A C atom (bonded to H, 2 C and Zr; one of 5 alike) of intact adsorbed ZrCp(NMe2)3 on clean (-111) face of ZrO2 in the monoclinic phase (coverage = 0.75/nm2) was studied in r²SCAN on r²SCAN+rVV10 geometries, where its Bader charge of C (ground state) equals -0.21 e, its Bader charge of C (with the core hole, counting its charge) equals -1.30 e, its adsorbate's gain of Bader electrons with the core hole (which overstates the charge transfer) equals 0.20 and its range of the initial-state C 1s shifts over the like atoms (highest less lowest) equals 0.05 eV. TS3 (aqueous Zr–O cleavage by H2PO4⁻, Zr(OH)3-OZr(OH)3 cluster model of ZrO2) (3 further explicit waters, etchant at 1 mol/L, a path on which the metal first binds the new group; at this point: Zr-O breaks) was studied in B3LYP-D4/C-PCM, where its Zr-O distance (bond to the leaving group) equals 2.939 Å and its magnitude of the imaginary frequency equals 62 cm-1.